Simulation summary

At the PBEsol level, O atom occupying an interstitial site at the asymmetric Σ23 (5 1̄4 3)/(5̄ 1̄3 6) interface between bcc Mo grains misoriented by 40.5° (rank 63 among 86 sites, lowest MLIP energy first, solute density 0.66 nm⁻²) (remark: not checked against measurements; it moved off that site as it relaxed) shows a segregation energy from its most stable site in bulk Mo (negative if bound) of -1.52 eV.